DFT results

According to PET-OMat-S (machine-learned potential), the (100) surface of Li2CrF6 in P42/mnm (4.6 Å film) has a surface energy of 0.76 J/m^2.

According to DFT-PBEsol, a (110)-oriented surface of ZrTiSi$_{4}$ in F222, #22 (4.3 Å film) has a surface energy of 2.01 J/m^2.

According to WC, the (10-10) surface of NbMo2 in P-3m1 (7.9 Å film) (remark: doubtful: it includes the strain energy of another functional's geometry) has a surface energy of 2.68 J/m^2.

According to DFT-PBEsol, a (110)-oriented surface of Ni$_{2}$CuZn$_{3}$ in P4/mmm, #123 (7.6 Å film) has a surface energy of 1.73 J/m^2.

According to PBE+D3(BJ), a (11-20)-oriented surface of AgAl in R-3m, #166 (8.8 Å film) (remark: doubtful: it includes the strain energy of another functional's geometry) has a surface energy of 1.39 J/m^2.

At the DFT-r2SCAN level, the (11-20) surface of TiMoAlC in P-3m1 (7.6 Å film) (remark: doubtful: it includes the strain energy of another functional's geometry) shows a surface energy of 2.67 J/m^2.

At the DFT (LDA) level, the (110) surface of zinc-blende HgSe in F-43m (6.5 Å film) (remark: doubtful: it includes the strain energy of another functional's geometry) shows a surface energy of 0.32 J/m^2.

According to DFT-PBEsol, the (101) surface of RuCuAl4 in P4/mmm (10.0 Å film) has a surface energy of 1.34 J/m^2.

According to DFT-PBE, a (001)-oriented surface of rutile ruthenium dioxide (7.8 Å film) has a surface energy of 1.70 J/m^2.

According to WC, a (010)-oriented surface of orthorhombic silver indium sulfide (8.2 Å film) (remark: doubtful: it includes the strain energy of another functional's geometry) has a surface energy of 0.38 J/m^2.

At the PET-OMat-S (machine-learned potential) level, the (110) surface of ScCoTe in F-43m (8.4 Å film) shows a surface energy of 1.08 J/m^2.

At the PET-OMat-S (machine-learned potential) level, the (11-20) surface of MnNiSeTe in P3m1 (7.8 Å film) shows a surface energy of 0.24 J/m^2.

According to RPBE, the (11-20) surface of Li4Ag2InBi in R3m (11.6 Å film) (remark: doubtful: it includes the strain energy of another functional's geometry) has a surface energy of 0.59 J/m^2.

According to DFT-PBE, the (111) surface of La3Sn in Pm-3m (8.7 Å film) has a surface energy of 0.76 J/m^2.

At the DFT (LDA) level, a (11-20)-oriented surface of AgAl$_{3}$ in P-6m2, #187 (7.2 Å film) (remark: doubtful: it includes the strain energy of another functional's geometry) shows a surface energy of 1.22 J/m^2.

At the MACE-MPA-0 (machine-learned potential) level, a (010)-oriented surface of TaW in Cmmm, #65 (6.9 Å film) shows a surface energy of 2.83 J/m^2.

At the revPBE level, the (100) surface of TiNbO4 in I-4m2 (7.8 Å film) (remark: doubtful: it includes the strain energy of another functional's geometry) shows a surface energy of 0.46 J/m^2.

At the PW91 level, a (100)-oriented surface of WOS in Cmmm, #65 (10.4 Å film) (remark: doubtful: it includes the strain energy of another functional's geometry) shows a surface energy of 0.94 J/m^2.

According to optB86b-vdW, a (10-10)-oriented surface of AlN (aluminum nitride) (8.1 Å film) (remark: doubtful: it includes the strain energy of another functional's geometry) has a surface energy of 2.50 J/m^2.

At the DFT-PBEsol level, the (100) surface of Na3HF2 in C2/m (5.0 Å film) (remark: doubtful: it includes the strain energy of another functional's geometry) shows a surface energy of 0.57 J/m^2.

At the PBE+D3 level, the (010) surface of Zn2NCl in Pna21 (10.9 Å film) (remark: doubtful: it includes the strain energy of another functional's geometry) shows a surface energy of 0.89 J/m^2.

At the DFT-PBEsol level, the (001) surface of TaAs2 in C2/m (13.5 Å film) shows a surface energy of 2.07 J/m^2.

In experiments on Ni (Fm-3m), the mean surface energy is 2.28 J/m². At the DFT-PBE level, a (001)-oriented surface of Ni (nickel) (10.6 Å film) shows a surface energy of 2.25 J/m^2.

At the DFT-PBE level, a (001)-oriented surface of rocksalt nickel oxide (8.4 Å film) (remark: not the ground state) shows a surface energy of 0.61 J/m^2.